With DFT (r2SCAN), we obtain for the (001) face of Cs$_2$NaLiHfO$_4$ [P-1] a surface energy γ of 0.41 J/m2. Calculations on the (010) face of Mo$_3$Te$_2$Se$_4$ [Cm] with r²SCAN+rVV10 yield a surface energy γ of 1.32 J/m2. With DFT (r2SCAN), we obtain for the (112) face of AgCd$_3$ [I4/mmm] a surface energy γ of 0.45 J/m2. Calculations on the (010) face of HfO$_2$ [Pmn2$_1$] with DFT (r2SCAN) yield a surface energy γ of 1.03 J/m2. With DFT (r2SCAN), we obtain for the (110) face of Be$_2$GeS$_4$ [I-4] a surface energy γ of 0.71 J/m2. With DFT (r2SCAN), we obtain for the (001) face of Lu$_3$SnSe$_2$ [Immm] a surface energy γ of 0.66 J/m2. With DFT (r2SCAN), we obtain for the (10-1) surface of WO3 [C2] a surface energy γ of 0.59 J/m2. With DFT (r2SCAN), we obtain for the (310) face of ScZr$_4$N$_4$ [I4/m] a surface energy γ of 1.59 J/m2. Calculations on the (102) surface of In14O15 [Cm] with DFT (r2SCAN) yield a surface energy γ of 0.72 J/m2. With DFT (r2SCAN), we obtain for the (101) surface of Ba3SiO5 [I4/mcm] a surface energy γ of 0.80 J/m2. With DFT (r2SCAN), we obtain for the (10-14) face of Zr$_4$Ni$_4$GaGe$_2$As [R3m] (NM calculation) (remark: may be polar) a surface energy γ of 1.92 J/m2. Calculations on the (110) face of KTlGa$_2$Te$_3$ [P2/m] with r²SCAN+rVV10 yield a surface energy γ of 0.37 J/m2.